Simulation summary

When Ni(tmeda)Cl₂* + AlI₃* → Ni(tmeda)Cl* + AlClI₃* on Al-terminated NiAl(100) (tmeda: tetramethylethylenediamine) is calculated with rev-vdW-DF2 (remark: this method puts whole depositions too far uphill; an adsorbate has partly split), the energy change of the surface reaction, each species adsorbed on its own is -0.38 eV.

When the reaction Sc(Me-amd)Cp2* → Sc(CH3NC(CH3)NCH2)Cp2* + H* on Sc/Si-terminated ScSi(010) (axes c < a < b) (Me-amd: N,N'-dimethylacetamidinate) is calculated with optB88-vdW//rev-vdW-DF2 (remark: this method puts whole depositions too far uphill; an adsorbate's ring lies on the surface, and has nearly left its metal), the energy change of the surface reaction, each species adsorbed on its own is 0.07 eV.